Simulation summary

crystal & space group & functional & remark & ΔH_f [eV per atom] \\
\hline
orthorhombic ordered Al0.4Ga0.6As & No. 44 & PBEsol & - & -0.36 \\
orthorhombic Li2SiS2Se & No. 44 & PET-OMAD-S (machine-learned potential) & - & -1.00 \\
trigonal Ti3MoRh2 intermetallic & No. 164 & PBEsol & - & -0.65 \\
LiHg2TlO4 & I-42m & SevenNet-0+D3(BJ) (machine-learned potential) & - & -0.76 \\
weberite-type NbLa3O7 & No. 62 & r²SCAN+D3(BJ)-ATM & - & -3.61 \\
tetragonal cesium palladium cadmium bromide Cs2PdCdBr6 & No. 139 & PET-MAD-S 1.6 (machine-learned potential) & - & -1.38 \\
Ti3TaIn2C2 & P3m1 & r2SCAN & - & -0.77 \\
hexagonal LaSeH & No. 187 & WC & - & -1.55 \\
orthorhombic W2Nb4Si3Ge & No. 74 & PET-MAD-S 1.6 (machine-learned potential) & - & -0.45 \\
trigonal Zn5Hg3S6Te2 & No. 156 & PET-OMAD-S (machine-learned potential) & - & -0.45 \\
rhombohedral ordered WTe0.25S1.75 & No. 160 & r²SCAN+rVV10 & - & -0.85 \\
Cs2ScAgF6 & Fm-3m & PBEsol & - & -2.93 \\
tetragonal ordered Sn0.5Si0.5As & No. 122 & PBEsol & - & 0.09 \\
monoclinic Co4PdMn intermetallic & No. 8 & HSE06 & doubtful: it includes the strain energy of another functional's geometry & -0.01 \\
TeSeO4 & P-1 & rev-vdW-DF2 & - & -0.95 \\
Sn4Ge2Se3Te3 & P2/m & PET-MAD-S 1.6 (machine-learned potential) & - & -0.23 \\